Crystal & System & Functional & Remark & Result \\
\hline
aqueous half-reaction [Cu(HS)(H2O)4]⁺ + e⁻ ⇌ [Cu(HS)(H2O)] + 3 H2O & ligand, in any protonation state: sulfide & ωB97M-V/SMD//B3LYP-D4 with no outer waters and a literature proton hydration energy & this method missed its lab check; the method's mean absolute error on like measurements is 0.49 V & E° vs SHE 0.94 V \\
wurtzite Al$_{0.75}$Sc$_{0.25}$N(0001) film sandwiched between Zr-terminated ZrN(111) electrodes under short-circuit conditions & 8 cation planes in the film, cation-ordered with zigzag chains of the minority species, lattice mismatch taken up by straining the rock-salt ZrN, sharp-interface monodomain model & RPBE on r2SCAN+rVV10 geometries & the same calculation in r2SCAN+rVV10 missed its lab check; a band edge is near the Fermi level in r2SCAN+rVV10, so carriers may spill into the film; includes any change in the interface's bonding & change in electron barrier height on polarisation reversal (pointing away from the electrode minus towards it) -1.09 eV \\